crystal	space group	theory	result
AlGaSb2O8	P2	SevenNet-l3i5 (machine-learned potential)	Voigt–Reuss–Hill shear modulus 100.4 GPa; Young's modulus (Voigt–Reuss–Hill average) 253.8 GPa; max. Γ phonon freq. (computed cell) 744.6 cm^-1; Poisson's ratio ν_H in the Hill approximation 0.263; longitudinal wave speed c_L in a polycrystal 7.166 km/s; aggregate shear-wave velocity V_S 4.062 km/s
Fe3GaSi2	P4/mmm	HISS	volume per atom 10 Å3/atom